single oxygen vacancy with an added NH unit near the amorphous Al2O3/amorphous InGaZnO4 heterointerface, in the amorphous InGaZnO4, 0.2 Å away from interface 1 by HSE06 (remark: one site in one model; the passivant doesn't stay bonded at the defect) => net spin moment (charge state +3) 1 μB, largest Hirshfeld spin of one atom, on N (charge state +3) 0.63 μB
O vacancy with added 2 H near the interface of amorphous Al2O3 on β-Ga2O3(-201), in the amorphous Al2O3, 1.1 Å away from interface 1 by r2SCAN (remark: one site in one model; a lower structure may be missing; the passivant doesn't stay bonded at the defect; a nearby site is lower; a lower state of another sort isn't counted; includes a wider rearrangement of the stack; its depth differs with its charge; not checked against measurements) => binding energy (positive if bound) relative to 2 separate atoms of interstitial H 5.3 Å into the amorphous Al2O3 (Fermi level at the VBM of β-Ga2O3) -3.61 eV
wurtzite AlN doped with 8.33% In on the cation sites, (0001) thin film under +1% biaxial strain, one quasirandom Al44In4N48 supercell, monodomain state by LDA (remark: not checked against measurements) => elastic constant C11 359 GPa, elastic constant C12 127 GPa, elastic constant C13 109 GPa, elastic constant C33 334 GPa, elastic constant C44 110 GPa
amorphous ternary oxide containing indium and zinc in a mole ratio of 1 to 2, In atom (bonded to 6 O; 3.90 Å from the defect) at an O vacancy holding one H (charge +1; as H on metal; the missing O was bonded to 1 In and 2 Zn; nearest metals Zn at 1.9 Å, In at 2.0 Å, Zn at 2.0 Å, In at 3.2 Å and Zn at 3.3 Å) by r2SCAN (remark: not checked against measurements; a learned potential made the glass; without the cell's charged background, about 0.2 eV higher per unit of positive charge; with the core hole its sign may differ) => initial-state In 1s binding-energy shift (relative to its element's mean in the defect-free film) -0.14 eV, initial-state In 1s binding-energy shift (relative to the same atom without the defect) 0.02 eV
Sb_ad on free-standing ML InSe by HSE06 (remark: lacks dispersion, which matters here; such sites, shapes and spins missed their lab check) => distance from the Sb atom to its nearest neighbour, Se (charge 0) 4.00 Å, height of the Sb atom above the sheet's outer atomic plane (charge 0) 3.25 Å, Bader charge of the Sb atom (charge 0) 0.03 e
4H-SiC, P in an interstitial position by r2SCAN with HSE06 band edges (remark: a lower state may be missing; an unsure finite-size correction; such peaks were too low in GaN) => emission peak if radiative (electron capture at charge +3) 0.98 eV
gas-phase reaction SiCl3(NSi2H6) → SiCl3 + NSi2H6, NSi2H6: disilylamido by a collision-limit estimate on PBE0-D3(BJ) (remark: not checked against measurements) => log10 of an upper bound on the high-pressure rate constant in s⁻¹ (200 °C) -30.7, log10 of an upper bound on the high-pressure rate constant in s⁻¹ (300 °C) -21.8, log10 of an upper bound on the high-pressure rate constant in s⁻¹ (400 °C) -15.6
polar Pca2₁ phase of Hf0.5Zr0.5O2 with 12.5 cat.% Sc and compensating vacancies on 3.12% of O sites, (001) film, 0% biaxial strain, Hf14Zr14Sc4O62 SQS cell, single domain, axis 1 = long axis, axis 3 ∥ P (fluorite reference) by r2SCAN+rVV10 (remark: not checked against measurements; functionals disagree widely) => piezoelectric constant e33 -0.46 C/m²
cyclo[CH2CH2CH2CH2CH2] adsorbed on Al-terminated γ-TiAl(110) by rev-vdW-DF2 => longest C-C bond length within the adsorbate 1.55 Å
amorphous SiO2 with 4.1×10¹⁴ OH/cm², reaction O-H* + RuO4 → O-RuO3(OH)* at a full inhibitor layer of 2,2,6,6-tetramethyl-3,5-heptanedione (enol) (bound by Hthd + OH* → C11H19O2* + H2O; 1.4 per nm²), cell footprint 1.45 nm², gas pressure set to 10 Pa by transition-state theory on HSE06-D3(BJ)//r2SCAN+rVV10 (remark: not checked against measurements; one patch of a glass that a learned potential made; the product can fall back, so it assumes a further step that takes 1 s; the reference layer relaxed to a lower form; the slab has a lower form; with estimated vibrations) => log10 of the net rate per site in s⁻¹, ignoring competing reactions (150 °C) -22.1, log10 of the net rate per site in s⁻¹, ignoring competing reactions (250 °C) -20.2, log10 of the net rate per site in s⁻¹, ignoring competing reactions (350 °C) -18.9
Cl-covered Nb(110) (0.8 Cl atoms per nm² on the terrace), etch step *NbCl + *Cl → NbCl2(g) (the Nb is an adatom, and takes Cl from the terrace), surface area of 1.23 nm² per cell by transition-state theory on rev-vdW-DF2//r2SCAN+rVV10 (remark: not checked against measurements; its electronic state is in doubt; the products lie above the transition state) => log10 of the rate constant of crossing the barrier in s⁻¹ (25 °C) 5.4, log10 of the rate constant of crossing the barrier in s⁻¹ (250 °C) 8.6, log10 of the rate constant of crossing the barrier in s⁻¹ (600 °C) 10.3
amorphous ternary oxide containing gallium and zinc in a mole ratio of 1 to 1, Zn atom (bonded to 5 O; to 4 O without the defect; 2.44 Å from the defect) at interstitial H (charge -1; as a hydroxyl; nearest metals Ga at 2.2 Å, Ga at 2.4 Å, Zn at 2.4 Å, Zn at 2.6 Å and Zn at 2.7 Å) by HSE06 on r2SCAN geometries (remark: such values missed their lab check; a learned potential made the glass; metals trap two of the electrons, and in HSE06 such forms are almost never as stable as charge +1; includes a lasting rearrangement of the glass) => quadrupole coupling C_Q of ⁶⁷Zn 18.7 MHz
splitting of chemisorbed TiCl3 into adsorbed TiCl2 and a chlorine adatom on Si-terminated C54-type TiSi2(111) by RPBE//rev-vdW-DF2 (remark: the saddle has no imaginary mode on a rigid slab; an earlier saddle may be higher; the saddle is mainly another motion than the bond's breaking) => activation barrier from the adsorbed reactant 0.42 eV
wurtzite GaN in P6_3mc, Ag in an interstitial position, growth conditions chosen to minimise the dopant's formation energy, Ag chemical potential 0 eV referenced to the element by r2SCAN with HSE06 band edges + a hydrogenic model with r2SCAN's band mass (remark: a lower state may be missing; not checked against measurements) => formation energy with Fermi level at valence band top (charge 0) 8.23 eV
NiAl in Pm-3m, step (edge ∥ [010]) on the (100) surface (Al termination), (301) vicinal model, 8.6 Å terrace width, non-reconstructed one-layer step, energetically preferred edge termination in PBEsol halfway between the chemical potential limits, 8-coordinate Al as its lowest-coordinated atom, aluminum deficiency of 0.5 atoms per edge repeat referenced to crystal and terraces by r2SCAN+rVV10 on rescaled PBEsol geometries (remark: this method missed its lab check; not converged with the slab's thickness or the k-mesh) => step formation energy per period (chemical potentials midway between the pure elements' limits) 70 meV, step formation energy per length (chemical potentials midway between the pure elements' limits) 24.7 meV/Å, step formation energy per period (Ni-rich, at pure Ni's chemical potential) -274 meV, step formation energy per period (Al-rich, at pure Al's chemical potential) 415 meV
Cu in Fm-3m, Fe on Cu's site by RPBE (remark: the same calculation in PBEsol missed its lab check) => isotropic principal value of the elastic dipole (positive if it expands the crystal) 0.5 eV